tetragonal Ag8Y in I4/mmm, (1 0 1)-oriented surface, 7.6 Å film | PET-OMat-S (machine-learned potential) | surface energy γ 0.81 J m⁻²
rhombohedral N9W8Zn in R3m, far pair | HSE06 (remark: doubtful: the average over energy may be far from the value at the Fermi level itself, and can even change the other way) | density of states within about 0.4 eV of the Fermi energy 0.353 states/eV per atom
orthorhombic Bi2Ca2O7 in Imma, Zr-for-Bi substitution (site 1 of 2), 1 in 8 | PBEsol | substitution energy E_sub -5.66 eV
monoclinic AlAs6B3Ga2 in Cm, neutral native B interstitial, 48-atom cell | LDA | calculated energy gap between occupied and unoccupied states 0.000 eV